Simulation summary

* Zn2ZrF8 (C2/m): SCAN+rVV10 (remark: doubtful: it includes the strain energy of another functional's geometry) formation energy from the elements -3.19 eV per atom